crystalline germanium (Fd-3m) with 6.8×10²⁰ cm⁻³ of cadmium impurities occupying 1.56% of the lattice sites, periodic array of neutral dopants, at the undoped r2SCAN lattice, no spin-orbit coupling, conduction band edge taken at L by r²SCAN (remark: not checked against measurements) → change in energy on doping of the lowest level arising from the conduction band edge splitting 0.045 eV, spectral weight of the lowest CBM-derived level 73 %, conduction band edge shift ΔE<sub>c</sub> on doping (second-lowest split level) 0.278 eV, spectral weight of the second-lowest level of the split conduction band edge 13 %
cubic BN (F-43m) doped with S on 3.12% of the N sites (2.7×10²¹ cm⁻³), periodic array of neutral dopants, at the undoped r2SCAN lattice, no spin-orbit coupling by HSE06 on r2SCAN geometries (remark: not checked against measurements) → change in energy on doping of the lowest level arising from the conduction band edge splitting -0.408 eV, spectral weight of the lowest CBM-derived level 33 %, conduction band edge shift ΔE<sub>c</sub> on doping (second-lowest split level) -0.303 eV, spectral weight of the second-lowest level of the split conduction band edge 66 %
substitutionally Ge-doped MgZnO<sub>2</sub> (Pmc21, 6.25% of Zn sites, 1.3×10²¹ cm⁻³), ordered alloy, periodic array of neutral dopants, at the undoped r2SCAN lattice, site symmetry m, no spin-orbit coupling by TASK on r2SCAN geometries (remark: not checked against measurements; another form is close in energy, and other methods may prefer it; the conduction band edge is ill-defined) → change in energy on doping of the lowest level arising from the conduction band edge splitting -2.190 eV, spectral weight of the lowest CBM-derived level 18 %, conduction band edge shift ΔE<sub>c</sub> on doping (second-lowest split level) 0.360 eV, spectral weight of the second-lowest level of the split conduction band edge 77 %
InAs:Cl (F-43m, [Cl] = 1.1×10²¹ cm⁻³, 6.25% of the As sublattice), periodic array of neutral dopants, at the undoped r2SCAN+rVV10 lattice, site symmetry mm2, no spin-orbit coupling by LAK on r2SCAN geometries (remark: not checked against measurements; the host is distorted throughout the cell; the conduction band edge is ill-defined) → change in energy on doping of the lowest level arising from the conduction band edge splitting -1.110 eV, spectral weight of the lowest CBM-derived level 20 %, conduction band edge shift ΔE<sub>c</sub> on doping (second-lowest split level) 0.383 eV, spectral weight of the second-lowest level of the split conduction band edge 58 %
S-doped InAlP<sub>2</sub> (P4̅m2), 3.12% S_P, 6.8×10²⁰ cm⁻³, ordered alloy, periodic array of neutral dopants, at the undoped r2SCAN lattice, no spin-orbit coupling by HSE06 on r2SCAN geometries (remark: not checked against measurements) → change in energy on doping of the lowest level arising from the conduction band edge splitting -0.161 eV, spectral weight of the lowest CBM-derived level 42 %, conduction band edge shift ΔE<sub>c</sub> on doping (second-lowest split level) 0.003 eV, spectral weight of the second-lowest level of the split conduction band edge 50 %
AlP:O (F-43m, N_O = 7.6×10²⁰ cm⁻³, 3.12% of P sites), periodic array of neutral dopants, at the undoped r2SCAN lattice, site symmetry 3m, no spin-orbit coupling by LAK on r2SCAN geometries (remark: not checked against measurements) → doping-induced energy shift of the lowest sublevel of the split minority-spin conduction band minimum -0.248 eV, spectral weight of the lowest component of the split conduction band minimum in the minority-spin channel 20 %, change in energy with doping of the next-to-lowest level split from the bottom of the conduction band, for minority spin 0.044 eV, minority-spin spectral weight of the second-lowest level of the split conduction band edge 65 %, doping-induced shift of the third-lowest level into which the conduction band edge splits, minority spin 0.443 eV, w<sub>3</sub> of the split conduction band minimum (minority spin) 13 %
3C-SiC (F-43m) containing 3.0×10²¹ cm⁻³ of substitutional Ti_C (6.25% of the C sublattice), periodic array of neutral dopants, at the undoped r2SCAN lattice, site symmetry 3m, no spin-orbit coupling by r²SCAN (remark: not checked against measurements; the conduction band edge is ill-defined) → change in energy on doping of the lowest level arising from the conduction band edge splitting -2.910 eV, spectral weight of the lowest CBM-derived level 7 %, conduction band edge shift ΔE<sub>c</sub> on doping (second-lowest split level) -0.648 eV, spectral weight of the second-lowest level of the split conduction band edge 35 %, energy change from undoped to doped crystal for the third-lowest sublevel of the conduction band minimum 0.438 eV, spectral weight of the third-lowest level of the split bottom of the conduction band 42 %
Ge (Fd-3m) with Mn on 1.56% of the Ge sites (6.8×10²⁰ cm⁻³), periodic array of neutral dopants, at the undoped r2SCAN lattice, no spin-orbit coupling, conduction band edge taken at L by HSE06 on r2SCAN geometries (remark: not checked against measurements; its carriers are neither clearly free nor bound) → doping-induced energy shift of the lowest sublevel of the split minority-spin conduction band minimum -0.017 eV, spectral weight of the lowest component of the split conduction band minimum in the minority-spin channel 7 %, change in energy with doping of the next-to-lowest level split from the bottom of the conduction band, for minority spin 0.041 eV, minority-spin spectral weight of the second-lowest level of the split conduction band edge 72 %, doping-induced shift of the third-lowest level into which the conduction band edge splits, minority spin 0.313 eV, w<sub>3</sub> of the split conduction band minimum (minority spin) 11 %
2H-MoS2 (P63/mmc) with Cl on 2.08% of the S sites (7.7×10²⁰ cm⁻³), bulk layered crystal, periodic array of neutral dopants, at the undoped r2SCAN+rVV10 lattice, site symmetry m, no spin-orbit coupling by LAK on r2SCAN+rVV10 geometries (remark: not checked against measurements; another form is close in energy, and other methods may prefer it) → energy change from undoped to doped crystal for the lowest majority-spin sublevel of the conduction band minimum -0.077 eV, fraction of the majority-spin conduction-band-edge spectral weight in the lowest of its split levels 26 %, change in energy on doping of the second-lowest component of the split majority-spin conduction band edge -0.027 eV, spectral weight of the second-lowest level into which the conduction band edge splits, majority spin 30 %, energy shift with doping of the third-lowest level split from the conduction band edge (majority spin) 0.027 eV, spectral weight of the third-lowest component of the split conduction band edge, spin majority 23 %
AlSb (F-43m) with Sn on 1.56% of the Al sites (2.7×10²⁰ cm⁻³), periodic array of neutral dopants, at the undoped r2SCAN+rVV10 lattice, no spin-orbit coupling by LAK on r2SCAN geometries (remark: not checked against measurements) → doping-induced energy shift of the lowest sublevel of the split minority-spin conduction band minimum -0.073 eV, spectral weight of the lowest component of the split conduction band minimum in the minority-spin channel 58 %, change in energy with doping of the next-to-lowest level split from the bottom of the conduction band, for minority spin 0.065 eV, minority-spin spectral weight of the second-lowest level of the split conduction band edge 39 %